Computed values

formula	space group	system	functional	remark	result
scandium copper indium oxide (ScCu4In3O8)	C2/m	-	PBEsol	doubtful	direction-averaged hole mass m_h (harmonic mean) 4.275 m₀
Li2GeS3	Cc	[001], [010] shear strain component = +2.25%	PBE+D3(BJ)	doubtful	direction-averaged hole mass m_h (harmonic mean) 0.830 m₀
scandium iron chloride (ScFeCl6)	-	nanosheet	PW91	doubtful	direction-averaged hole mass m_h (harmonic mean) 4.163 m₀
lead cadmium telluride (PbCdTe2)	P3m1	-	PBE	-	direction-averaged hole mass m_h (harmonic mean) 0.523 m₀
lead fluoride (PbF2)	P4_12_12	-	LAK	-	direction-averaged hole mass m_h (harmonic mean) 2.623 m₀
copper indium chloride (CuInCl4)	C2/m	-	PBE+D3	doubtful	direction-averaged hole mass m_h (harmonic mean) 3.340 m₀
InCu7O4	C2/m	+3.6% biaxial strain in the (001) plane, other dimensions held	optB88-vdW	-	direction-averaged hole mass m_h (harmonic mean) 1.501 m₀; strain-induced change in total energy 17.60 meV atom⁻¹; mean biaxial stress (tension positive) 5.011 GPa
monoclinic HfO2	-	+1.6% [010] uniaxial strain	PBE	-	direction-averaged hole mass m_h (harmonic mean) 2.732 m₀; strain-induced change in total energy 2.420 meV atom⁻¹; tension-positive uniaxial stress 4.165 GPa
Ca6BiSbN2	Fm-3m	-	PBEsol	-	direction-averaged hole mass m_h (harmonic mean) 0.121 m₀; modulus of rigidity (Hill average) 52.16 GPa; VRH-averaged elastic modulus E 121.6 GPa; stiffness matrix element C11 130.1 GPa; stiffness matrix element C12 25.92 GPa
PbSrZrSnO6	P4/mmm	-	PBE	-	direction-averaged hole mass m_h (harmonic mean) 1.520 m₀
K2ClBr	C2/m	+6.75% shear strain between [100] and [010]	WC	-	direction-averaged hole mass m_h (harmonic mean) 1.548 m₀
KLiBrI	R3m	at 1.5 GPa	PBE	doubtful	direction-averaged hole mass m_h (harmonic mean) 0.891 m₀